Calculated properties

| Crystal | System | Theory | Remark | Result |
|---|---|---|---|---|
| boundary diffusion of Ti along the Σ13 (431)[$\bar{1}$11] symmetric tilt GB in body-centered cubic Mo | - | r2SCAN | this method missed its lab check | Ti–V pair migration energy along [$\bar{1}$11] (Mo sites) 1.47 eV; Ti–V pair migration energy along [2$\bar{5}$7] (Mo sites) 1.53 eV; migration activation energy E$_m$ of interstitial(cy) Ti parallel to [$\bar{1}$11] 1.02 eV; migration activation energy E$_m$ of interstitial(cy) Ti parallel to [2$\bar{5}$7] 1.24 eV |
| amorphous GaZnO_x (Ga/Zn = 1/2) | O atom (bonded to 2 Ga and 1 Zn at 1.84 to 1.91 Å), pristine, quenched model 5 | LAK on r²SCAN geometries | such values missed their lab check; a learned potential made the glass | ¹⁷O quadrupole coupling C_Q (eQV_zz/h) 4.30 MHz |